DFT results

PET-OMat-S (machine-learned potential) predicts that Mo3Pd [Pm-3n] has a longitudinal speed of sound in a polycrystal of 5.536 km/s, a transverse speed of sound in a polycrystal of 2.538 km/s and an elastic Debye temperature of 341.1 K.
PET-MAD-S 1.6 (machine-learned potential) predicts that TiV3In2C2 [P3m1] has a bulk modulus of 132 GPa.
MACE-MPA-0 (machine-learned potential) predicts that Sr2ScAlO6 [Fm-3m] has a volume of 12.8 Å³/atom.
WC predicts that Sc2RuNi [Fm-3m] has a theoretical band gap of 0.00 eV.